DFT results

## clean AlAs (110), neutral Sb atom on As's site, 1.36 nm² cell
r²SCAN+rVV10 results
mean Sb–host bond length with Sb in the top atomic layer: 2.64 angstrom
average bond distance ⟨r⟩ to the surrounding host atoms for Sb in the second atomic plane: 2.61 angstrom
average bond length between Sb in the third atomic layer and its host neighbors: 2.62 angstrom
fourth-layer mean Sb–host bond length: 2.60 angstrom
d_avg of the Sb–host bonds with Sb in atomic layer 6: 2.60 angstrom